DFT results

* MgPtSi in Pnma, No. 62: DFT-r2SCAN nearest neighbours (Pt–Si) 2.45 Å, nearest neighbours (Mg–Pt) 2.76 Å